Simulation summary

r2SCAN predicts that an In atom (bonded to 5 O; 3.95 Å from the defect) at interstitial H (charge -1; as a hydroxyl; nearest metals Ga at 2.4 Å, Zn at 2.8 Å, In at 2.9 Å, Ga at 3.0 Å and Ga at 3.2 Å) in a-InGaZnO4 (low density, 5.24 g/cc) (remark: such values missed their lab check, which had only other elements; a learned potential made the glass; it may ionize in a larger cell; metals trap two of the electrons, and in HSE06 such forms are almost never as stable as charge +1; includes a lasting rearrangement of the glass) has a ¹¹⁵In C_Q of -228 MHz and a η_Q of 0.39.